{"formula": "4H-carborundum", "case": "vacancy–P complex (V_Si–P_Si), 4H polytype, charge -1, spin 1, on the hexagonal site of Si and the quasi-cubic site of Si, about Cs symmetry, nucleus: C with 3 Si at 1.82 to 1.83 Å, with the most spin, mean of 2 alike", "xc": "DD-PBE0 on HSE06 geometries", "isotropic ¹³C hyperfine coupling constant [MHz]": 55.9, "b(¹³C) (where A∥ = a + 2b) [MHz]": 24.1, "net spin within the atom's Voronoi cell [electrons]": 0.553}
{"formula": "cubic diamond (carbon)", "case": "substitutional Mg (Mg_C), charge -1, spin 1/2, about C3v symmetry, nucleus: C with 3 C at 1.48 to 1.49 Å and 1 Mg at 1.83 Å, 3.03 Å from the atom with the most spin, mean of 3 alike", "xc": "HSE", "isotropic ¹³C hyperfine coupling constant [MHz]": 6.88, "b(¹³C) (where A∥ = a + 2b) [MHz]": 5.54, "net spin within the atom's Voronoi cell [electrons]": 0.041, "Ns↑ − Ns↓ in the atom's PAW sphere [electrons]": 0.002, "p-projected spin magnetization within the atom's PAW sphere [electrons]": 0.028}
{"formula": "beta-trisilicon tetranitride", "case": "C–B complex (C_N–B_Si), charge -1, spin 1/2, on the N site with 3 Si at a mean 1.73 Å, about Cs symmetry, nucleus: C with 1 B at 1.64 Å and 2 Si at 1.82 Å, part of the defect and with the most spin", "xc": "HSE", "isotropic ¹³C hyperfine coupling constant [MHz]": 65.2, "b(¹³C) (where A∥ = a + 2b) [MHz]": 66.6, "net spin within the atom's Voronoi cell [electrons]": 0.740, "Ns↑ − Ns↓ in the atom's PAW sphere [electrons]": 0.022, "p-projected spin magnetization within the atom's PAW sphere [electrons]": 0.371}
{"formula": "alpha-aluminum(III) oxide", "sg": "No. 167", "case": "vacancy–C complex (V_Al–C_Al), charge +1, spin 3/2, about C1 symmetry, nucleus: C with 3 O at 1.28 to 1.29 Å, part of the defect, 6.51 Å from the atom with the most spin", "xc": "r²SCAN on HSE06 geometries", "remark": "a state with opposed spins is lower; the ground state is unsure; in a test radical the isotropic part was over 25% off the all-electron value", "isotropic ¹³C hyperfine coupling constant [MHz]": -0.02, "b(¹³C) (where A∥ = a + 2b) [MHz]": 0.24}
{"formula": "α-quartz silicon(IV) oxide", "case": "Ga–C complex (Ga_Si–C_O), charge 0, spin 1/2, about C1 symmetry, nucleus: C with 1 O at 1.38 Å, 1 Si at 1.83 Å and 1 Ga at 1.89 Å, part of the defect and with the most spin", "xc": "r²SCAN on HSE06 geometries", "remark": "in a test radical the isotropic part was over 25% off the all-electron value", "isotropic ¹³C hyperfine coupling constant [MHz]": 157, "b(¹³C) (where A∥ = a + 2b) [MHz]": 74.2}
{"formula": "c-elemental silicon", "case": "C–C complex (C_i–C_i), charge -1, spin 1/2, about Cs symmetry, nucleus: C with 3 Si at 1.77 to 1.81 Å, part of the defect, 2.66 Å from the atom with the most spin", "xc": "HSE", "isotropic ¹³C hyperfine coupling constant [MHz]": -1.23, "b(¹³C) (where A∥ = a + 2b) [MHz]": -0.55, "net spin within the atom's Voronoi cell [electrons]": 0.007, "p-projected spin magnetization within the atom's PAW sphere [electrons]": 0.003}